{"formula": "antiperovskite K3OBr", "case": "(310) facet", "xc": "DFT (r2SCAN)", "surface energy σ [J m⁻²]": 0.32}
{"formula": "chalcopyrite zinc silicon diarsenide", "xc": "AFQMC on cohesion (with the RPA's size correction)", "AFQMC atomization energy per atom [eV atom⁻¹]": 3.27, "proportion of the cohesion energy arising from correlation effects [%]": 51}
{"formula": "Sc3Ni2Zn3", "sg": "Cmcm", "case": "(114) surface, no spin", "xc": "DFT (r2SCAN)", "surface energy σ [J m⁻²]": 1.41}
{"formula": "stannite copper cadmium tin sulphide", "xc": "DFT (r2SCAN)", "formation energy from the elements [eV atom⁻¹]": -0.53}
{"formula": "Ruddlesden-Popper Sr3Mo2O7", "sg": "I4/mmm", "case": "(101) surface", "xc": "DFT (r2SCAN)", "surface energy σ [J m⁻²]": 1.22}
{"formula": "Ti4CN", "sg": "P21/c", "xc": "DFT (r2SCAN)", "shear modulus G [GPa]": 127, "Young modulus [GPa]": 316}
{"formula": "titanium selenide Ti3Se4", "sg": "P6_3/m", "case": "(10-10) facet", "xc": "DFT (r2SCAN)", "surface energy σ [J m⁻²]": 0.62}
{"formula": "Li2AgSb", "sg": "F-43m", "case": "(111) surface", "xc": "DFT (r2SCAN)", "surface energy σ [J m⁻²]": 0.50}
{"formula": "aluminium", "sg": "P6/mmm", "xc": "DFT (r2SCAN)", "shear modulus G [GPa]": 23, "Young modulus [GPa]": 60, "expt.": "Al (Fm-3m): shear modulus = 25 GPa (approximate); Al (fcc, Fm-3m): Young's modulus = 68.9 GPa (298 K)"}
{"formula": "nickeline (NiAs)", "sg": "P63/mmc", "case": "(11-24) surface, no spin", "xc": "r2SCAN+rVV10", "surface energy σ [J m⁻²]": 1.30}
{"formula": "scandium tantalum carbide ScTaC", "sg": "Pmmn", "xc": "DFT (r2SCAN)", "shear modulus G [GPa]": 86, "Young modulus [GPa]": 213}
{"formula": "antiperovskite Mn3ZnN", "xc": "DFT (r2SCAN)", "calculated density [g/cm3]": 6.62, "E_compound − E_competing phases [meV/atom]": -32, "cohesive energy [eV atom⁻¹]": 3.56, "DOS(EF) [per eV per atom]": 0.37}